Calculated properties

- MoSnW (I4/mmm), under biaxial strain of -1% in the (001) plane: revTPSS DOS within ~0.2 eV of EF 0.329 states/eV per atom
- MnNi3S4 (P-43m), (110) plane strained biaxially by -2.25%, remaining dimensions unchanged: LDA DOS within ~0.2 eV of EF 0.542 states/eV per atom
- AuBi3Ni (P21/m), [010]–[001] shear strain: +6.75%: rev-vdW-DF2 DOS within ~0.2 eV of EF 0.450 states/eV per atom, E(ε) − E(0) 3.645 meV atom⁻¹, shear component of the stress tensor 0.757 GPa
- NbIr (P4/mmm), -0.5% uniaxial strain along [100]: PBEsol DOS within ~0.2 eV of EF 0.811 states/eV per atom, average Fermi velocity 6.217 10⁵ m/s, E(ε) − E(0) 0.586 meV atom⁻¹, σ (uniaxial, tension positive) -1.959 GPa
- CuMg2Zr (I4/mmm): PBEsol DOS within ~0.2 eV of EF 0.483 states/eV per atom, Hill-averaged shear modulus GH 42.05 GPa, modulus of elasticity (Hill average) 105.6 GPa, C11 118.1 GPa, C12 50.25 GPa, C13 54.01 GPa
- Hf2RhTi3 (R-3m): r2SCAN DOS within ~0.2 eV of EF 1.302 states/eV per atom, intraband plasma frequency ωp (isotropic average) 2.830 eV, in-plane Drude plasma frequency 2.727 eV, Drude plasma frequency for light polarized along c 3.025 eV, directionally averaged resistivity–mean free path product 14.07 10⁻¹⁶ Ω m², (ρλ)_ab 14.23 10⁻¹⁶ Ω m²
- InAl3N2As2 (P3m1), -0.5% biaxial strain in the (11-20) plane: vdW-DF2 DOS within ~0.2 eV of EF 0.082 states/eV per atom, E(ε) − E(0) 0.418 meV atom⁻¹, average in-plane normal stress (+ tensile, − compressive) -0.681 GPa
- Au2Pd3Zr (Cmmm), under biaxial strain of -1% in the (001) plane: OFR2 DOS within ~0.2 eV of EF 0.359 states/eV per atom, E(ε) − E(0) 2.063 meV atom⁻¹, average in-plane normal stress (+ tensile, − compressive) -2.235 GPa